Compound, Space group, Functional, Cell volume per atom [Å^3/atom]
hexagonal barium titanium telluride (BaTiTe3), "P63/mmc, No. 194", PET-MAD-S 1.6 (machine-learned potential), 32.0